Calculated properties

[PBE] SnNiTi in F-43m, on the lattice of HfNiSn: largest local magnetic moment (spin contribution) = 0.000 Bohr magnetons
[PBEsol] TiF2 in Fm-3m: largest local magnetic moment (spin contribution) = 1.421 Bohr magnetons
[LDA] AlAgRuPt in I-4m2, on the lattice of TiRuAgAl (remark: doubtful): largest local magnetic moment (spin contribution) = 0.000 Bohr magnetons
[PBEsol] perovskite VKF3 (remark: not the ground state; doubtful): largest local magnetic moment (spin contribution) = 2.651 Bohr magnetons
[r2SCAN] L12 Ni3Ge, on the lattice of Ni3Si: largest local magnetic moment (spin contribution) = 0.000 Bohr magnetons
[SCAN] Ba2LaIrO6 in R-3: largest local magnetic moment (spin contribution) = 1.193 Bohr magnetons
[LDA] VFeBi in F-43m, on the lattice of VFeSb: largest local magnetic moment (spin contribution) = 0.000 Bohr magnetons